Computed values

With HSE06, we obtain for a H-for-N substitution in wurtzite AlN a maximum stable charge state, q$_{max}$ of 2 e and a lowest thermodynamically stable charge state of -2 e.
With r2SCAN with HSE06 band edges, we obtain for a Nb-for-Ti substitution in tetragonal BaTiO$_3$ (#99) (remark: the perfect host is probably unstable at 0 K; a further charge may be stable; this method missed its lab check) a maximum stable charge state, q$_{max}$ of 1 e and a lowest thermodynamically stable charge state of 0.00 e.
With HSE06, we obtain for a Pb-for-Zn substitution in Ga1 In1 O4 Zn1 (#160) (remark: a further charge may be stable) a maximum stable charge state, q$_{max}$ of 2 e and a lowest thermodynamically stable charge state of 0.00 e.
Calculations on F in an interstitial position in alpha-As$_2$Se$_3$ with r2SCAN+rVV10 with HSE06 band edges (remark: a lower state may be missing; a further charge may be stable) yield a maximum stable charge state, q$_{max}$ of 1 e and a lowest thermodynamically stable charge state of -1 e.